DFT results

Q: What does phonons alone in r2SCAN, at 300 K give for Sn4P3 (tetratin triphosphide) (R-3m, No. 166)?
A: The mean free path of conduction electrons at room temperature with the r2SCAN meta-GGA is 9.8 nm.

Task: estimate the phonons alone in r2SCAN, at 300 K result for Y3BiSe2 (P-3m1, No. 164).
Answer: mean free path of conduction electrons at room temperature with the r2SCAN meta-GGA 4.2 nm

Q: What does phonons alone in r2SCAN, at 300 K give for YIr3P (I4mm, No. 107)?
A: The mean free path of conduction electrons at room temperature with the r2SCAN meta-GGA is 5.5 nm.

Q: What does phonons alone in r2SCAN, at 300 K give for Hf3ZnO (Cmcm, No. 63)?
A: The mean free path of conduction electrons at room temperature with the r2SCAN meta-GGA is 3.5 nm.

Q: What does phonons alone in r2SCAN, at 300 K give for Li3Ni7P4 (C2/m, No. 12)?
A: The mean free path of conduction electrons at room temperature with the r2SCAN meta-GGA is 6.2 nm.

Q: What does phonons alone in r2SCAN, at 300 K give for Zr3TaC4 (Pm-3m)?
A: The mean free path of conduction electrons at room temperature with the r2SCAN meta-GGA is 8.1 nm.

Task: estimate the phonons alone in r2SCAN, at 300 K result for ZrTa2N (P4/nmm, No. 129).
Answer: mean free path of conduction electrons at room temperature with the r2SCAN meta-GGA 3.7 nm

Q: What does phonons alone in r2SCAN, at 300 K give for ScHf2Sb (P42/mmc)?
A: The mean free path of conduction electrons at room temperature with the r2SCAN meta-GGA is 2.0 nm.

Q: What does phonons alone in r2SCAN, at 300 K give for PrNiAs (P63/mmc, No. 194)?
A: The mean free path of conduction electrons at room temperature with the r2SCAN meta-GGA is 5.4 nm.

Q: What does phonons alone in r2SCAN, at 300 K give for SmZn2 (Imma, No. 74)?
A: The mean free path of conduction electrons at room temperature with the r2SCAN meta-GGA is 2.9 nm.

Task: estimate the phonons alone in r2SCAN, at 300 K result for Hf3ZrN2 (Pm).
Answer: mean free path of conduction electrons at room temperature with the r2SCAN meta-GGA 5.5 nm

Task: estimate the phonons alone in r2SCAN, at 300 K result for Laves phase Mg2Cu3Si.
Answer: mean free path of conduction electrons at room temperature with the r2SCAN meta-GGA 21.8 nm